Simulation summary

According to rev-vdW-DF2, an ordered monolayer of the amine C12H27N (R-NH2 → RNH2*, R = dodecyl) on bare TiN(100) (4.48 molecules per nm², 2 per cell) (remark: this kind of calculation missed its lab check; such tilts were far too large) has an average tail tilt angle from the surface normal of 37.5 degrees.

At the rev-vdW-DF2 level, an ordered monolayer of the sulfonic acid C6H6O3S (R-SO3H → RSO3* + H*, R = phenyl, H* on a surface anion) on clean Cu2O(111) surface (grafting density 4.84 molecules/nm², 3 per simulation cell) (remark: this kind of calculation missed its lab check; such tilts were far too large; a non-stoichiometric surface may be more stable; not every molecule is bonded to the surface; protons moved, so the layer isn't quite the equation's product; includes a rearrangement of the surface) shows an average tail tilt angle from the surface normal of 14 degrees.